r²SCAN run on Cs2NaFe(CN)6 (P21/c) finished: mean spins with what they induce (Fe) = 1 μB
r²SCAN run on tetragonal Mg6MnFeO8 (P4/mmm) finished: mean spins with what they induce (Mn) = 4.88 μB, mean spins with what they induce (Fe) = 3.88 μB